Simulation summary

r2SCAN ΔSCF on r2SCAN+rVV10 geometries gives a surface N atom (bonded to 2 H and Al, and to Hf of the adsorbate; donating an H bond to N; 0.1 Å above the adsorbate-free surface's top heavy atom) beside the adsorbed product of the step N-H* + Hf(NEtMe)4 → N-Hf(NEtMe)3* + HNEtMe on AlN(10-10) fully covered with Al-NH2 and N-H groups (one NH2 per top Al, one H per top N) (1.08 nm⁻² coverage) (remark: its lab check passed, but had no case like this; the product may have lower forms) a BE(N 1s) relative to E_vac of the surface prior to adsorption (single-line experimental calibration) of 402.25 eV, a N 1s chemical shift referenced to the substrate's own N 1s line of 1.38 eV, a N 1s XPS shift due to initial-state effects, measured from the substrate's own peak of 0.54 eV and a final-state (screening) contribution to the N 1s binding energy shift from the substrate line of 0.84 eV.
r2SCAN-D4//ωB97X-D3(BJ) gives the gas-phase conversion of Al(CH3)3 to Al(CH3)2Cl via protonolysis by HCl with release of CH4 (remark: the same calculation in ωB97M-V missed its lab check on activation energies) a singlet TS enthalpy relative to isolated reactants (T = 298 K) of -22.9 kJ/mol.